Formula & Case & Method & Remark & Dissociation energy into 2 separate interstitial F atoms 5.1 Å into amorphous InGaZnO4 (positive if bound), Fermi level at the valence band maximum of amorphous InGaZnO4 [eV] \\
\hline
an O vacancy with added 2 F near the interface of amorphous SiO2 on amorphous InGaZnO4 & 6.4 Å into the amorphous InGaZnO4 from interface 1 & r²SCAN & one site in one model; a nearby site is lower; a lower state of another sort isn't counted; a lower structure may be missing; not checked against measurements & 2.59 \\